Computed values

| Compound | Space group | Method | Result | lab value |
|---|---|---|---|---|
| cubic hafnium tungstate | - | r²SCAN | crystallographic density D_x 5.80 g/cm3; ΔE vs. competing phases 40 meV atom⁻¹; crystal binding energy relative to isolated atoms 6.77 eV atom⁻¹ | - |
| CdAl4Sb4S | Cm | r²SCAN | crystallographic density D_x 4.31 g/cm3; ΔE vs. competing phases 72 meV atom⁻¹; crystal binding energy relative to isolated atoms 3.18 eV atom⁻¹ | - |
| Bi₂OS₂ | P4/nmm | r²SCAN+rVV10 | crystallographic density D_x 7.62 g/cm3; ΔE vs. competing phases -6 meV atom⁻¹; crystal binding energy relative to isolated atoms 3.58 eV atom⁻¹ | - |
| cubic antiperovskite BiCa₃N | - | r²SCAN | crystallographic density D_x 4.89 g/cm3; ΔE vs. competing phases -124 meV atom⁻¹; crystal binding energy relative to isolated atoms 3.88 eV atom⁻¹ | - |
| calcium lead nitride (Ca₂PbN₂) | P4₂/mbc | r²SCAN | crystallographic density D_x 5.87 g/cm3; ΔE vs. competing phases 87 meV atom⁻¹; crystal binding energy relative to isolated atoms 3.94 eV atom⁻¹; DOS at E_F 0.06 per eV per atom | - |
| nickel vanadium oxide (Ni₇VO₁₆) | P3̄m1 | r²SCAN+U+rVV10 | crystallographic density D_x 5.07 g/cm3; ΔE vs. competing phases 225 meV atom⁻¹; DOS at E_F 0.10 per eV per atom | - |
| scandium vanadium oxide (ScV₃O₉) | P2₁/m | r²SCAN+rVV10 | crystallographic density D_x 4.37 g/cm3; ΔE vs. competing phases 72 meV atom⁻¹; crystal binding energy relative to isolated atoms 6.18 eV atom⁻¹ | - |
| ScCoNiSn intermetallic | F4̄3m | r²SCAN | crystallographic density D_x 7.69 g/cm3; ΔE vs. competing phases 22 meV atom⁻¹; crystal binding energy relative to isolated atoms 4.63 eV atom⁻¹; DOS at E_F 0.23 per eV per atom | - |
| titanium carbide (Ti₄C₃) | Cmmm | r²SCAN | crystallographic density D_x 4.69 g/cm3; ΔE vs. competing phases 40 meV atom⁻¹; crystal binding energy relative to isolated atoms 6.85 eV atom⁻¹; DOS at E_F 0.43 per eV per atom | - |
| titanium gallium antimonide (Ti₁₀Ga₃Sb₃) | P6̄2m | r²SCAN | crystallographic density D_x 6.23 g/cm3; ΔE vs. competing phases 48 meV atom⁻¹; crystal binding energy relative to isolated atoms 4.48 eV atom⁻¹; DOS at E_F 0.61 per eV per atom | - |
| BiF3 | Pnma | r²SCAN+rVV10 | crystallographic density D_x 8.35 g/cm3; ΔE vs. competing phases -333 meV atom⁻¹; crystal binding energy relative to isolated atoms 3.97 eV atom⁻¹ | BiF3 (phase not stated): density 8.25 g/cm³ (293 K), cohesive energy 3.47 eV per atom (heats of formation) |
| BaAg₆Sn₂ intermetallic | P4/mmm | r²SCAN+rVV10 | crystallographic density D_x 8.43 g/cm3; ΔE vs. competing phases 43 meV atom⁻¹; crystal binding energy relative to isolated atoms 3.34 eV atom⁻¹; DOS at E_F 0.28 per eV per atom | - |